dissociation of cyclo[CH(O)CH2CH2CHCHCH]* into chd* and O* on the Ru(10-11) surface, chd: 1,3-cyclohexadiene by harmonic transition-state theory on RPBE//rev-vdW-DF2 => log10 k_fwd (s⁻¹) at 200 °C 8.6, log10 k_fwd (s⁻¹) at 300 °C 9.6, log10 k_fwd (s⁻¹) at 400 °C 10.2, base-10 logarithm of the per-site reverse rate constant in s⁻¹ at 300 °C and unit coverages 2.1